{"formula": "Mg2Cd2Te3Se", "sg": "P-4m2", "xc": "DFT-r2SCAN", "enthalpy of formation [eV per atom]": -0.90}
{"formula": "Ag₄Cu₄Al₈OTe₁₅", "sg": "No. 1", "xc": "HSEsol", "cell volume per atom [Å3/atom]": 27.9}
{"formula": "InAsS₄", "sg": "No. 82", "xc": "DFT-HSE06", "theoretical VBM–CBM gap [eV]": 2.93}
{"formula": "dmitryivanovite (CaAl₂O₄)", "xc": "DFT-r2SCAN", "theoretical VBM–CBM gap [eV]": 5.25}
{"formula": "δ-LiV2O5", "sg": "Cmcm", "xc": "DFT-HSE06", "theoretical E_g^dir [eV]": 1.24}
{"formula": "La₄AuSi₅O₁₈", "sg": "No. 1", "xc": "DFT-r2SCAN", "remark": "the magnetic order is undecided", "magnetic moment per atom [Bohr magnetons per atom]": 0.04}
{"formula": "Bi16Sc15ZrS48", "sg": "R3", "xc": "DFT-r2SCAN", "modulus of elasticity in shear [GPa]": 23, "tensile modulus [GPa]": 62}
{"formula": "hexagonal InGaO₃", "sg": "No. 194", "xc": "TASK", "TASK-calculated energy separation between the lowest direct gap and the fundamental gap [eV]": 0.22}